Hf<sub>2</sub>TiS<sub>5</sub>Se, neutral Se-on-S antisite defect (Se<sub>S</sub>) (site 2 of 5) in a sheet, vs. pure elements, 27 atoms/cell by r2SCAN+D3(BJ)-ATM => formation energy 0.5 eV
Zr2PS2 (space group R-3m), N substituting for S, 1 in 14 by r2SCAN+D3(BJ) => lattice constant a 3.670 Å, lattice constant c 26.70 Å, mean distance from the doped site to its 3 nearest neighbours 2.064 Å, change in volume per atom -0.148 %